Calculated properties

Ge2 H4 O2 S1 Se1 (Pc) (pressure: 1 GPa) was studied in HSE06+D3, where its theoretical E<sub>gap</sub> equals 3.3 eV.
Au1 Bi1 Sr1 (P6<sub>3</sub>/mmc) (in the unit cell of CaAuBi) was studied in r2SCAN meta-GGA, where its theoretical E<sub>gap</sub> equals 0.0 eV.
Within HSEsol, In1 Sb4 Te7 (P-3m1) is found to have a theoretical E<sub>gap</sub> of 0.0 eV.
Within PBEsol+D3(BJ), SO2 (Aea2) is found to have a theoretical E<sub>gap</sub> of 2.8 eV.